Computed values

| Formula | Symmetry | Functional | Result | measured |
|---|---|---|---|---|
| La3Ag3AuSn4 | Cm, no. 8 | PET-MAD-S 1.6 (machine-learned potential) | polycrystalline shear modulus in the Voigt-Reuss-Hill approximation 32.98 GPa; Young's modulus (Voigt–Reuss–Hill average) 84.36 GPa; maximum zone-centre phonon frequency ω_max of the modelled cell 166.1 1/cm; mixing energy relative to La3Ag4Sn4 and La3Au4Sn4 in the C2/m structure -3.230 meV per atom | - |
| TaFe3 | Fm-3m, no. 225 | PET-OMat-S (machine-learned potential) | polycrystalline shear modulus in the Voigt-Reuss-Hill approximation 69.67 GPa; Young's modulus (Voigt–Reuss–Hill average) 184.7 GPa; maximum zone-centre phonon frequency ω_max of the modelled cell 234.9 1/cm; alloy formation energy referenced to the Im-3m phases of tantalum and iron -101.7 meV per atom; Hill-averaged Poisson ratio 0.326; vL (polycrystal) 4.904 km/s | - |
| ordered CsPbBr0.5Cl2.5 | I4/mmm, no. 139 | MACE-MPA-0+D3(BJ) (machine-learned potential) | polycrystalline shear modulus in the Voigt-Reuss-Hill approximation 10.40 GPa; Young's modulus (Voigt–Reuss–Hill average) 27.13 GPa; maximum zone-centre phonon frequency ω_max of the modelled cell 258.4 1/cm; Hill-averaged Poisson ratio 0.305; vL (polycrystal) 2.989 km/s; polycrystalline transverse sound velocity 1.584 km/s | - |
| NaLaGa8 | C2/m, no. 12 | PET-OMAD-S (machine-learned potential) | polycrystalline shear modulus in the Voigt-Reuss-Hill approximation 20.16 GPa; Young's modulus (Voigt–Reuss–Hill average) 53.81 GPa | - |
| zinc-blende AlP | F-43m, no. 216 | PBEsol | polycrystalline shear modulus in the Voigt-Reuss-Hill approximation 45.83 GPa; Young's modulus (Voigt–Reuss–Hill average) 117.0 GPa; single-crystal elastic constant C11 128.2 GPa; single-crystal elastic constant C12 66.43 GPa; single-crystal elastic constant C44 59.72 GPa; Hill-averaged Poisson ratio 0.276 | - |
| bcc Fe | - | EAM (force field) | polycrystalline shear modulus in the Voigt-Reuss-Hill approximation 80.37 GPa; Young's modulus (Voigt–Reuss–Hill average) 207.7 GPa; single-crystal elastic constant C11 227.7 GPa; single-crystal elastic constant C12 135.7 GPa; single-crystal elastic constant C44 116.8 GPa; Hill-averaged Poisson ratio 0.292 | shear modulus 81.6 GPa (293 K), Young's modulus 210 GPa (99% Fe), C11 228 GPa (bcc, single crystal, 298 K), C12 134.6 GPa (α), C44 116 GPa (bcc, 250 K), Poisson's ratio 0.29 (α, bcc) |
| TiBiFeRuO6 | R3, no. 146 | SevenNet-l3i5 (machine-learned potential) | polycrystalline shear modulus in the Voigt-Reuss-Hill approximation 29.11 GPa; Young's modulus (Voigt–Reuss–Hill average) 81.46 GPa; single-crystal elastic constant C11 209.2 GPa; single-crystal elastic constant C12 132.6 GPa; single-crystal elastic constant C13 108.8 GPa; single-crystal elastic constant C33 141.0 GPa | - |
| Zn4SO3 | P-43m, no. 215 | PBE | polycrystalline shear modulus in the Voigt-Reuss-Hill approximation 37.73 GPa; Young's modulus (Voigt–Reuss–Hill average) 101.4 GPa; mixing energy relative to ZnO and ZnS in the F-43m structure 74.31 meV per atom; Hill-averaged Poisson ratio 0.344; vL (polycrystal) 5.609 km/s; polycrystalline transverse sound velocity 2.737 km/s | - |
| ordered Mg2.5Zn0.5Al2N4 | P1, no. 1 | PET-OMAD-S+D3(BJ) (machine-learned potential) | polycrystalline shear modulus in the Voigt-Reuss-Hill approximation 80.85 GPa; Young's modulus (Voigt–Reuss–Hill average) 203.3 GPa; maximum zone-centre phonon frequency ω_max of the modelled cell 801.6 1/cm; Hill-averaged Poisson ratio 0.257; vL (polycrystal) 8.332 km/s; polycrystalline transverse sound velocity 4.763 km/s | - |
| ordered In0.4Ga0.2Al0.4As | R3m, no. 160 | PBEsol | polycrystalline shear modulus in the Voigt-Reuss-Hill approximation 33.64 GPa; Young's modulus (Voigt–Reuss–Hill average) 85.87 GPa; single-crystal elastic constant C11 113.9 GPa; single-crystal elastic constant C12 40.59 GPa; single-crystal elastic constant C13 34.90 GPa; single-crystal elastic constant C33 127.0 GPa | - |
| diamond cubic Si | Fd-3m | LDA | polycrystalline shear modulus in the Voigt-Reuss-Hill approximation 61.54 GPa; Young's modulus (Voigt–Reuss–Hill average) 151.3 GPa; single-crystal elastic constant C11 155.0 GPa; single-crystal elastic constant C12 62.08 GPa; single-crystal elastic constant C44 74.27 GPa; Hill-averaged Poisson ratio 0.229 | shear modulus 68.1 GPa (isotropic-solid value), Young's modulus 165 GPa (bulk), C11 165.7 GPa (single crystal, 298 K, adiabatic), C12 63.93 GPa (298 K), C44 80 GPa (single crystal, 300 K), Poisson's ratio 0.28 (298 K) |
| AgCdAsS3 | Cc, no. 9 | PET-OMat-S (machine-learned potential) | polycrystalline shear modulus in the Voigt-Reuss-Hill approximation 13.68 GPa; Young's modulus (Voigt–Reuss–Hill average) 35.12 GPa; maximum zone-centre phonon frequency ω_max of the modelled cell 359.1 1/cm; Hill-averaged Poisson ratio 0.284; vL (polycrystal) 3.144 km/s; polycrystalline transverse sound velocity 1.728 km/s | - |
| ordered Al0.5Ga0.5P0.25As0.5Sb0.25 | P2, no. 3 | PET-OMat-S (machine-learned potential) | polycrystalline shear modulus in the Voigt-Reuss-Hill approximation 37.19 GPa; Young's modulus (Voigt–Reuss–Hill average) 92.71 GPa; maximum zone-centre phonon frequency ω_max of the modelled cell 374.4 1/cm; mixing energy relative to Ga4PAs2Sb and Al4PAs2Sb in the P-42m structure 0.872 meV per atom; Hill-averaged Poisson ratio 0.246; Vickers hardness (empirical model) 5.616 GPa | - |
| NiCdZnSn | P3m1, no. 156 | SevenNet-l3i5 (machine-learned potential) | polycrystalline shear modulus in the Voigt-Reuss-Hill approximation 15.35 GPa; Young's modulus (Voigt–Reuss–Hill average) 42.37 GPa; single-crystal elastic constant C11 74.83 GPa; single-crystal elastic constant C12 46.06 GPa; single-crystal elastic constant C13 42.39 GPa; single-crystal elastic constant C33 132.3 GPa | - |
| Al2InGa9N12 | Cm, no. 8 | SevenNet-0 (machine-learned potential) | polycrystalline shear modulus in the Voigt-Reuss-Hill approximation 88.22 GPa; Young's modulus (Voigt–Reuss–Hill average) 226.8 GPa; maximum zone-centre phonon frequency ω_max of the modelled cell 698.8 1/cm; mixing energy relative to InGa3N4 and AlGa3N4 in the Cm structure -6.901 meV per atom; Hill-averaged Poisson ratio 0.286; Vickers hardness (empirical model) 13.32 GPa | - |
| ordered CdTe0.75S0.25 | P-43m, no. 215 | RPBE | polycrystalline shear modulus in the Voigt-Reuss-Hill approximation 12.15 GPa; Young's modulus (Voigt–Reuss–Hill average) 32.41 GPa; mixing energy relative to CdTe and CdS in the F-43m structure 25.71 meV per atom; Hill-averaged Poisson ratio 0.333; vL (polycrystal) 3.080 km/s; polycrystalline transverse sound velocity 1.541 km/s | - |